formula	symmetry	functional	remark	energy of formation [eV per atom]
Al2SSe2	Imm2, orthorhombic	r2SCAN meta-GGA	-	-1.09
Zr2SnS6	C2/m, monoclinic	optB88-vdW	doubtful: it includes the strain energy of another functional's geometry	-1.33
Si4CGe3	P-4m2, tetragonal	r2SCAN meta-GGA	-	0.24
SnNb4Ge5	R3m	r2SCAN meta-GGA	-	0.12
ZrVB4	Immm, orthorhombic	r2SCAN+SOC	-	-0.81
HgInPSe	R3m	r2SCAN meta-GGA	-	-0.33
Ba2HfSe4	I4/mmm, tetragonal	WC	doubtful: it includes the strain energy of another functional's geometry	-1.76
Ga2Br4ICl	Cm, monoclinic	rVV10	-	-0.99
Sn2Se2S	Pm, monoclinic	DFT-LDA	-	-0.39
Zn2SiGeSb4	I-4, tetragonal	r2SCAN meta-GGA	-	-0.04
HfAu	P4/nmm	HSE06 hybrid DFT	-	-0.56
Sr3Ti2HfO9	P-3m1, trigonal	DFT (PBEsol)	-	-3.29
Ba2Cu2HfSeS4	C2/m, monoclinic	r2SCAN meta-GGA	-	-1.64
Ga2PSb	Pmc21, orthorhombic	r2SCAN meta-GGA	-	-0.32
VB3	R-3m, rhombohedral	DFT (PBEsol)	-	-0.42
Cs3Cl2Br	P-3m1, trigonal	HSE06 hybrid DFT	-	-2.04
PtZnF4	I-4, tetragonal	DFT-LDA	doubtful: it relaxed to a cell whose proportions differ from the given one's by over 8%	-1.65
Ti2Ru3Al	P4/mmm, tetragonal	AM05	-	-0.74
ZrTi2Pd3Zn6	Imm2, orthorhombic	HSE06 hybrid DFT	-	-0.48
In3AlN3Sb	R3m, rhombohedral	SCAN	doubtful: it includes the strain energy of another functional's geometry	-0.18
LiCd2AlSe4	I-4	DFT (PBEsol)	-	-0.81
MoIr2	Cmcm, orthorhombic	HSE06 hybrid DFT	-	-0.37
SrCa2NSb	P4/mmm, tetragonal	GAM	-	-0.56
LaZnPO	R-3m	HSE06 hybrid DFT	-	-2.01